We ran RPBE//rev-vdW-DF2 on the reaction CH3CH(CH3)OH* → CH3C(CH3)OH* + H* on Mo(110) precovered with 2.3 acac per nm² (1.75 nm² cell, acac: acetylacetonate) (remark: the layer has a lower arrangement that the search missed; the barrier may be too high, as the path starts above the reactants' lowest state; the clean surface's cell may differ in width) and found that its ETS(covered) − ETS(clean), both relative to the gas phase is 1.23 eV.

We ran r²SCAN+rVV10//rev-vdW-DF2 on the reaction Ru(tmm)(CO)3* → Ru(CO)3* + tmm* on Ru(10-15) precovered with 2.4 tmm per nm² (1.69 nm² cell, tmm: trimethylenemethane) (remark: the same calculation in rev-vdW-DF2 missed its lab check on clean surfaces' barriers; the barrier may be far too high, as the path may not begin at the reactant's lowest pose; the clean surface's value is doubtful) and found that its ETS(covered) − ETS(clean), both relative to the gas phase is 1.90 eV.

When breakdown of Rh(CH2CHCH2)(CO)2* into Rh(CH2CHCH2)(CO)* and CO* on an Rh(211) surface carrying a preadsorbed O layer of 7.5 atoms per nm² (slab cell with a surface area of 1.07 nm²) is calculated with r²SCAN+rVV10//rev-vdW-DF2 (remark: the same calculation in rev-vdW-DF2 missed its lab check on clean surfaces' barriers; the layer rearranges into a higher form than its reference, and a lower one may exist; the slab's lower magnetic state isn't used; it binds differently on the clean surface), the ETS(covered) − ETS(clean), both relative to the gas phase is 2.19 eV.